With r2SCAN meta-GGA, we obtain for Fe$_2$MnB (No. 62) a volume of 10 Å3/atom.